{"formula": "monoclinic hafnium oxide", "case": "(Zr_Hf + Vac_O) complex, charge -2, on the O site with 4 Hf at 2.14 to 2.25 Å", "xc": "r2SCAN", "remark": "such values missed their lab check; the ground state's spin is unsure", "initial-state ΔE_B(O 1s) w.r.t. perfect crystal (one atom at r = 3.1 Å from defect center, higher-valued of 2 site types at this r) [eV]": -0.42, "average change in oxygen 1s binding energy from its perfect-crystal value for 2 atoms 3.2 Å from the defect center (initial-state approximation) [eV]": -0.33, "initial-state O 1s core-level binding energy shift relative to the pristine crystal for an atom 3.4 Å from the defect center [eV]": -0.46, "initial-state O 1s core-level binding energy shift relative to the pristine crystal for an atom 3.8 Å from the defect center [eV]": -0.30, "initial-state O 1s core-level binding energy shift relative to the pristine crystal for an atom 4.3 Å from the defect center [eV]": -0.54}